[OFR2] NbV4Ge (Cmmm) (remark: doubtful: it includes the strain energy of another functional's geometry): energy of mixing ΔE_mix (reference states: V₅Ge and Nb₅Ge, both in space group Cmmm) = 52.75 meV/atom
[HSE06 hybrid DFT] Ge1 Nb4 V1 (#38) (remark: doubtful: the cell and its end members may not have kept one structure): energy of mixing ΔE_mix (reference states: V₅Ge and Nb₅Ge, both in space group Cmmm) = 27.82 meV/atom